DFT results

compound	method	forward activation barrier from the adsorbed reactant [eV]
SiClCH3* → CH3* + SiCl* on the Si-terminated C49-TiSi2(021) surface (a < c < b)	RPBE//rev-vdW-DF2	1.26